First-principles data

| Crystal | Case | Theory | Shortest bond length Ru-Ru [Å] | Longest bond length Ru-Ru [Å] | Bond length Ru-O (to the adsorbate) [Å] | Bond length Ru-C (to the adsorbate) [Å] |
|---|---|---|---|---|---|---|
| Ru(0001), with a quarter layer of O in hcp hollows (2×2) | surface Ru atom (bonded to 9 Ru, and to O and C of the adsorbate; 1.2 Å below the adsorbate-free surface's top heavy atom; one of 2 alike) beside intact adsorbed CoCp(CO)2, coverage 0.99 per nm² | r²SCAN+rVV10 | 2.55 | 2.76 | 2.17 | 2.18 |